Cu2SiTe3 (Fdd2), (010) face, 18.7 Å film by r2SCAN meta-GGA → theoretical bandgap 0.00 eV
Mn2PdNi9 (P4/mmm) by TM → near-Fermi-level density of states (DOS, window half-width ≈ 0.4 eV) 1.046 states/eV per atom, spin polarization near the Fermi level -26.43 %, largest local spin magnetic moment μ_spin 3.317 μB
InGaSTe (P-3m1), sheet, 1 layer by r2SCAN+rVV10 → theoretical bandgap 0.41 eV
Ti2AlN MAX phase, Al-site Si, 12.5% Si by r2SCAN meta-GGA → near-Fermi-level density of states (DOS, window half-width ≈ 0.4 eV) 0.418 states/eV per atom